| crystal | space group | functional | lowest ω_opt(Γ) (< 0 if imaginary) [cm⁻¹] |
|---|---|---|---|
| MnFe3 | R-3m, no. 166 | MEAM (force field) | 90.64 |